{"compound": "Fe2Rh8Zn2SnPb3", "space_group": "I4/mmm", "system": "+1.6% uniaxial strain along [001]", "method": "DFT-r2SCAN", "calculated band gap Eg [eV]": 0.00}